| Compound | System | Functional | Remark | Zn 2p chemical shift in binding energy, referenced to the average of all Zn sites in the defect-free film [eV] |
|---|---|---|---|---|
| InGaZnO4 (amorphous, quench rate = 3 K/ps) | Zn atom (neighbours O at 1.99, 2.01 and 2.01 Å; H at 1.65 Å; nearest metal Zn at 2.80 Å; 1.65 Å from the defect) at interstitial H (charge -1; as H on metal; nearest metals Zn at 1.7 Å, In at 2.0 Å, Ga at 2.4 Å, Zn at 3.0 Å and Ga at 3.1 Å) | HSE06 ΔSCF on r²SCAN geometries | not checked against measurements; a learned potential made the glass; usually not the lowest form at this charge; without the cell's charged background, about 0.2 eV higher per unit of positive charge | -0.24 |